Simulation summary

Ag-Pt compound AgPt₃ [Pmmm, No. 47] | LDA | DOS near EF (about ±0.2 eV) 1.273 states/eV per atom | average band velocity magnitude at EF 3.051 10⁵ m/s
Ag-Ga compound AgGa₇ [Fm3̄m, No. 225] | PBEsol | DOS near EF (about ±0.2 eV) 0.332 states/eV per atom
La₄Pd₂Zn₂BC [I4/mmm, No. 139] | HSE06 | DOS near EF (about ±0.2 eV) 0.461 states/eV per atom | isotropic shear modulus μ (Hill approximation) 30.71 GPa | VRH Young's modulus 80.57 GPa | elastic stiffness coefficient c11 97.33 GPa | elastic stiffness coefficient c12 66.61 GPa | elastic stiffness coefficient c13 34.52 GPa
rhombohedral LaCuO₃, -1.5% isotropic strain within the (101̄0) plane | SCAN | DOS near EF (about ±0.2 eV) 0.252 states/eV per atom
CoAl3 [Cmcm], on the lattice of AgAl3 | r2SCAN | DOS near EF (about ±0.2 eV) 0.539 states/eV per atom
SrCaCd2 [Fm-3m] | PBEsol | DOS near EF (about ±0.2 eV) 0.685 states/eV per atom | average band velocity magnitude at EF 5.917 10⁵ m/s | isotropic shear modulus μ (Hill approximation) 17.53 GPa | VRH Young's modulus 44.39 GPa | elastic stiffness coefficient c11 45.32 GPa | elastic stiffness coefficient c12 24.70 GPa
Zr-Pt-Pd-Ga compound Zr₂PtPdGa₂ [P6̄m2, No. 187] | LDA | DOS near EF (about ±0.2 eV) 0.541 states/eV per atom
Au3In4 [Cmmm] | HSE06 | DOS near EF (about ±0.2 eV) 0.321 states/eV per atom
L12-ordered CoPt₃, -1.5% isotropic strain within the (001) plane | PBEsol | DOS near EF (about ±0.2 eV) 1.345 states/eV per atom | average band velocity magnitude at EF 3.281 10⁵ m/s | spin polarization around the Fermi energy -38.72 % | largest atomic spin magnetic moment 1.915 μB | energy difference ΔE with respect to the unstrained lattice 7.183 meV atom⁻¹ | average in-plane stress (σxx + σyy)/2 (tensile > 0) -5.620 GPa [experiment: unstrained CoPt3 (L1_2 ordered, Pm-3m): ordered moment = 1.64 μB (for Co, bulk, chemically ordered, polarized neutron scattering)]
Os-Cu compound OsCu₅ [Cmmm, No. 65], in the unit cell of OsPt₅ | HSE06 | DOS near EF (about ±0.2 eV) 0.487 states/eV per atom
V-Pd-Zn compound VPd₂Zn [P4/mmm, No. 123], in the unit cell of VPd₂Au | r2SCAN | DOS near EF (about ±0.2 eV) 0.616 states/eV per atom | average band velocity magnitude at EF 4.243 10⁵ m/s | directionally averaged bare plasma frequency 4.740 eV | basal-plane Drude plasma energy ħω_p 4.697 eV | ωp ∥ c 4.824 eV | directionally averaged resistivity–mean free path product 11.07 10⁻¹⁶ Ω m²
HfZrZnIn [P4mm] | r2SCAN | DOS near EF (about ±0.2 eV) 0.818 states/eV per atom | average band velocity magnitude at EF 3.033 10⁵ m/s
NiSn4 [I4/mmm], -1.2% biaxial strain in the (001) plane | MN15-L | DOS near EF (about ±0.2 eV) 0.449 states/eV per atom
tantalum nickel silicide TaNiSi₄ [R3̄m, No. 166] | r2SCAN+rVV10 | DOS near EF (about ±0.2 eV) 0.410 states/eV per atom
lanthanum palladium manganese germanide LaPdMnGe₂ [I4̄m2, No. 119], -1% isotropic strain within the (110) plane | r2SCAN+rVV10 | DOS near EF (about ±0.2 eV) 0.313 states/eV per atom | spin polarization around the Fermi energy 13.57 % | largest atomic spin magnetic moment 3.932 μB | energy difference ΔE with respect to the unstrained lattice 2.144 meV atom⁻¹ | average in-plane stress (σxx + σyy)/2 (tensile > 0) -1.803 GPa
Sr-Ru-Ga compound SrRuGa₃ [I4mm, No. 107] | HSE06 | DOS near EF (about ±0.2 eV) 0.438 states/eV per atom
Pd-Pt-Sn compound Pd₂PtSn [P4/mmm, No. 123], -4.5% isotropic strain within the (001) plane | HSE06 | DOS near EF (about ±0.2 eV) 0.159 states/eV per atom | average band velocity magnitude at EF 3.871 10⁵ m/s | energy difference ΔE with respect to the unstrained lattice 63.56 meV atom⁻¹ | average in-plane stress (σxx + σyy)/2 (tensile > 0) -15.61 GPa
Sr2LiSi [Amm2] | rev-vdW-DF2 | DOS near EF (about ±0.2 eV) 0.719 states/eV per atom | average band velocity magnitude at EF 2.750 10⁵ m/s
Zr3NbN4 [Pmm2] | r2SCAN | DOS near EF (about ±0.2 eV) 0.375 states/eV per atom
V-Ta-Mo-Ru compound VTaMoRu [P4mm, No. 99] | PBEsol | DOS near EF (about ±0.2 eV) 0.463 states/eV per atom | average band velocity magnitude at EF 3.751 10⁵ m/s | isotropic shear modulus μ (Hill approximation) 108.1 GPa | VRH Young's modulus 284.5 GPa | elastic stiffness coefficient c11 448.5 GPa | elastic stiffness coefficient c12 160.0 GPa
L12 Ni₃Co [Pm3̄m, No. 221] | TPSS | DOS near EF (about ±0.2 eV) 1.433 states/eV per atom | average band velocity magnitude at EF 2.479 10⁵ m/s | spin polarization around the Fermi energy -79.45 % | largest atomic spin magnetic moment 1.697 μB [experiment: Ni3Co (Fm-3m): ordered moment = 1.9 μB (for Co, neutron diffraction)]
Ni-Ga-Sn compound Ni₂Ga₂Sn [P3̄m1, No. 164] | r2SCAN+SOC | DOS near EF (about ±0.2 eV) 0.237 states/eV per atom
Ti-Zn compound Ti₄Zn [I4/mmm, No. 139], -2.4% isotropic strain within the (100) plane | r2SCAN | DOS near EF (about ±0.2 eV) 1.189 states/eV per atom | energy difference ΔE with respect to the unstrained lattice 12.44 meV atom⁻¹ | average in-plane stress (σxx + σyy)/2 (tensile > 0) -4.777 GPa
indium nickel silicide InNi₂Si₂ [I4/mmm, No. 139] | SCAN | DOS near EF (about ±0.2 eV) 0.449 states/eV per atom